GAM predicts that CoNi3Cu2 in P4mm, No. 99 has a density of states within about 0.2 eV of the Fermi level of 1.173 states/eV per atom, a spin polarisation near the Fermi level of -75.60 % and a largest spin moment on one atom of 1.863 μB.
SG4 gives Ba2PtAuAl4 in Amm2, No. 38 a density of states within about 0.2 eV of the Fermi level of 0.534 states/eV per atom.
hybrid DFT (HSE06) gives a (101) film of CaCu4Zn2 (about 8 Å thick (on the ordered crystal's own axes), with Ag for the outermost Cu) a density of states within about 0.2 eV of the Fermi level of 0.384 states/eV per atom.
DFT (LDA) gives Ga4AlPSb4 in R3m a density of states within about 0.2 eV of the Fermi level of 0.040 states/eV per atom.
DFT (PBEsol) predicts that BaPdZn2 in R3m, No. 160 has a density of states within about 0.2 eV of the Fermi level of 0.581 states/eV per atom, a mean Fermi velocity of 5.211 10⁵ m/s, a shear modulus (Hill average) of 18.52 GPa, a Young's modulus (Hill average) of 49.65 GPa, an elastic constant C11 of 107.5 GPa and an elastic constant C12 of 56.81 GPa.
rev-vdW-DF2 gives Ba2Y2Bi2S (100) in I4/mmm, No. 139 (10.3 Å thick layer) a density of states within about 0.2 eV of the Fermi level of 1.036 states/eV per atom.
DFT (r2SCAN) predicts that Ta2Ni5 (010) in Ibam, No. 72 (10.9 Å thick layer) has a density of states within about 0.2 eV of the Fermi level of 0.882 states/eV per atom.
vdW-DF2 predicts that Ti2TaRu6Al3 (10-10) in P-3m1, No. 164 (11.1 Å thick layer) has a density of states within about 0.2 eV of the Fermi level of 0.455 states/eV per atom.
hybrid DFT (HSE06) predicts that CaRu2Ga3 (110) in Cmcm, No. 63 (6.0 Å thick layer) has a density of states within about 0.2 eV of the Fermi level of 0.529 states/eV per atom.
DFT (LDA) gives YNbSi (100) in P4/nmm, No. 129 (13.9 Å thick layer) a density of states within about 0.2 eV of the Fermi level of 1.063 states/eV per atom.
GAM predicts that VSnO4 (110) in I41md, No. 109 (6.9 Å thick layer) has a density of states within about 0.2 eV of the Fermi level of 0.238 states/eV per atom, a spin polarisation near the Fermi level of 68.06 % and a largest spin moment on one atom of 1.600 μB.
r2SCAN+SOC gives Sc4Pt2AuAg in R-3m a density of states within about 0.2 eV of the Fermi level of 0.586 states/eV per atom.